We ran DFT (r2SCAN) on an O atom (bonded to 2 In and 2 Zn; 3.36 Å from the defect) at an O vacancy with one H 2.6 Å away (charge -1; as H on metal; the missing O was bonded to 2 In and 2 Zn; the metals nearest to the vacant site are In at 1.6 Å, In at 1.9 Å, Zn at 2.6 Å, Zn at 2.7 Å and Zn at 2.9 Å) in amorphous In-Ga-Zn oxide (In:Ga:Zn = 5:1:6) (remark: such values missed their lab check; a learned potential made the glass; it may ionize in a larger cell; metals trap two of the electrons, and in HSE06 such forms are almost never as stable as charge +1) and found that its quadrupole coupling C_Q of ¹⁷O is -2.41 MHz and its field-gradient asymmetry η is 0.82.